Calculated properties

| Crystal | Space group | Case | Method | Remark | Result |
|---|---|---|---|---|---|
| 4H-silicon carbide | - | O atom occupying a C lattice site neighboring an Al atom occupying a Si lattice site, lowest-energy configuration for each charge state | DFT-r2SCAN | not checked against measurements | relaxation volume of the defect with charge +1, electron chemical potential at the VBM 1.2 Å³; Ω_rel for q = +1 with E_F at the conduction-band minimum 1.5 Å³; dΔE_f/dε for (001) in-plane biaxial strain (positive in tension), q = +1, ε_F = 0 at the VBM -74 meV/%; formation energy change per unit tensile strain under [100] uniaxial stress, q = +1, E_F at the valence band maximum -29 meV/% |
| reaction Ti(CH3)2Cp2* → Ti(cyclo[CCHCHCHCH])(CH3)2(Cp)* + H* on Si-terminated C54-TiSi2(111) precovered with 8.8 Si per nm² | - | surface cell area 1.82 nm² | harmonic transition-state theory on rev-vdW-DF2 | this method missed its lab check on clean surfaces' barriers; the search may have missed a lower arrangement of the layer; may be too fast, as any rise to the separated fragments isn't counted | log₁₀ of the surface reaction probability per collision from the gas phase at 300 °C -6.0 |
| alpha-germanium | - | Li interstitial, charge state +1 | r²SCAN + T-matrix | not checked against measurements | frequency of the lowest phonon-scattering resonance, sharp or broad, determined from scattering phase shifts 3.7 THz |
| reaction of Ir(acac)(CO)2 with TiCl4 in the gas phase to give IrCl(CO)2 and Ti(acac)Cl3 | - | acac: acetylacetonate | ωB97X-D3(BJ) | - | relative entropy ΔS of the singlet TS in step 2 of 2 at 298 K and 1 bar (separated reactants as zero) -190.6 J/(mol K); zero-point vibrational energy (ZPVE) of the transition state relative to the separated reactants for singlet step 2 of 2 1.4 kJ/mol |
| bare (110) face of GaAs | - | surface As atom (bonded to 3 Ga and As; 0.2 Å below the adsorbate-free surface's top heavy atom) beside reacted N2O (split into N2 (with no bond to the surface) and O (on Ga)), coverage 0.74 × 10¹⁴ cm⁻² | PBEsol ΔSCF on r²SCAN+rVV10 geometries | its lab check passed, but had no case like this; its calibration, in a metal, may not carry over; other products may be lower | As 3d5/2 core ionization energy (relative to the vacuum level of the surface with no adsorbate, calibrated using one experimental peak) 46.22 eV |
| niobium trialuminide | I4/mmm | D022 structure, [001] tensile loading, all other stress components relaxed to zero | DFT-r2SCAN | - | volume strain ε_V in tension at ε = 1% 0.7 %; volume strain ε_V in tension at ε = 2.5% 1.9 %; volume strain ε_V in tension at ε = 5% 3.9 %; volume strain ε_V in tension at ε = 7.5% 5.9 %; volume strain ε_V in tension at ε = 10% 8.1 %; volume strain ε_V in tension at ε = 12.5% 10.3 % |
| thermal Rh ALD on Rh(111) (Rh(Me-amd)(CO)2 + HCHO) | - | doses: 10 Pa for 2 s then 100 Pa for 10 s, with 5 s purges, Me-amd: N,N'-dimethylacetamidinate | a mean-field microkinetic model on optB88-vdW//rev-vdW-DF2 (worse than guessing on published processes) | this model missed its lab check; the model has no sink for the precursor's carbon, so any that stays limits growth; no growth of Rh, with solid C favoured; that may be false, as this functional puts deposition too far uphill | net GPC (Rh, 100 °C) 0.00 atoms/nm²; net GPC (Rh, 200 °C) 0.0094 atoms/nm² |
| low-cristobalite SiO2(101) (single-silanol coverage: 4.9 nm⁻²) | - | band of the bend of OH bonded to Si (mixed with the Si-O stretch of OH bonded to Si; the higher in wavenumber of 2 such; one mode per cell) at the reacting site after the step O-SiMe3* + ZrCl4 → O-ZrCl3* + SiMe3Cl (earlier: SiMe3(NMe2) binds at O-H and loses NMe2 as HNMe2), cell area 1.6 nm² | DFT-PBEsol | such values missed their lab check in r2SCAN+rVV10; the product may have lower forms | ω_harm 908 1/cm |
| SiOC(CF3)(CHC(CF3)(O)) adsorbed on Ir(100) | - | - | r²SCAN+rVV10//rev-vdW-DF2 | the same calculation in rev-vdW-DF2 missed its lab check; some starts fell apart, so it may be short-lived | E_form relative to H2O, CH4, SiH4, HF and H2 gases 6.04 eV |
| non-crystalline In-Ga oxide of metal composition In:Ga = 1:5 | - | Ga atom (with a share of the trapped electrons; neighbours O at 1.86, 1.89 and 1.90 Å; nearest metal In at 2.62 Å; 4.11 Å from the defect) at interstitial H (charge -1; as a hydroxyl; nearest metals Ga at 2.3 Å, Ga at 2.7 Å, Ga at 2.7 Å, Ga at 2.7 Å and In at 2.8 Å) | DFT-r2SCAN | not checked against measurements; a learned potential made the glass; metals trap two of the electrons, and in HSE06 such forms are almost never as stable as charge +1; includes a lasting rearrangement of the glass; without the cell's charged background, about 0.2 eV higher per unit of positive charge; with the core hole its sign may differ | initial-state ΔBE(Ga 1s) vs. the Ga mean in the defect-free film 0.02 eV; Ga 1s binding energy shift without final-state effects, relative to the same atom in the absence of the defect -0.06 eV |
| single Zn-for-B substitution adjacent to adsorbed atomic hydrogen in a monolayer of hexagonal BN in vacuum | - | - | dielectric-dependent range-separated hybrid r²SCAN | the conduction band edge is a weakly bound state; such values missed their lab check | (+1/0) level's depth below the conduction band minimum 7.15 eV; (0/−1) level's depth below the conduction band minimum 2.31 eV; (−1/−2) level's depth below the conduction band minimum 0.27 eV |
| monoclinic zirconium oxide | - | Ir atom occupying a Zr lattice site, charge +1, spin 1, about C1 symmetry, nucleus: Zr with 7 O at 2.02 to 2.37 Å, 3.43 Å from the atom with the most spin | DD-PBE0 on HSE06 geometries | not checked against measurements; the ground state is unsure | quadrupole interaction constant eQV_zz/h for zirconium-91 -32.5 MHz |
| wurtzite ZnO | P63mc | Tc on Zn's site, net spin 2 μB at charge +3 and 1 μB at charge +2 | DD-r²SCAN | the spin is unsure; such values missed their lab check | 0 K emission peak width (FWHM) for capture of a CBM electron by the +3 charge state 0.48 eV; PL FWHM (0 K, hole capture, initial charge +2) 0.45 eV |
| amorphous Ga-Zn oxide (Ga:Zn = 1:1) | - | O atom (bonded to 1 Ga and 2 Zn; 3.01 Å from the defect) at an O vacancy (charge +2; the missing O was bonded to 2 Ga and 1 Zn; nearest metals Zn at 2.5 Å, Ga at 2.9 Å, Ga at 2.9 Å, Zn at 2.9 Å and Ga at 3.1 Å) | HSE06 on r²SCAN geometries | such values missed their lab check; a learned potential made the glass; includes a lasting rearrangement of the glass | ¹⁷O NMR quadrupolar coupling parameter C_Q 4.73 MHz |
| copper dialuminide | I4/mcm | unsupported 4.8-nm-thick nanosheet with (110) faces, made, 45 atomic layers, symmetric Al termination, as-cut d_12 = 1.35 Å to the subsurface Al layer, T = 300 K, I ∥ [001] | RPBE on rescaled r²SCAN geometries | not checked against measurements | width-normalized ballistic conductance at ΔE_F = -0.2 eV 54.3 G₀/nm; width-normalized ballistic conductance at ΔE_F = -0.1 eV 54.8 G₀/nm; width-normalized ballistic conductance at ΔE_F = +0.1 eV 54.8 G₀/nm; width-normalized ballistic conductance at ΔE_F = +0.2 eV 53.2 G₀/nm |
| the reaction MoO(OH)Cl2* + H* → MoOCl2* + H2O* on Si-terminated Mo5Si3(110) | - | - | r²SCAN+rVV10//rev-vdW-DF2 | the same calculation in rev-vdW-DF2 missed its lab check; a bond is so stretched that an adsorbate may be little more than its pieces; close to its periodic image, so may depend on the cell's size; the barrier may be far too high, as the path may not begin at the reactant's lowest pose; only an estimate, as no saddle converged | reaction barrier referenced to the separately adsorbed reactants 2.05 eV |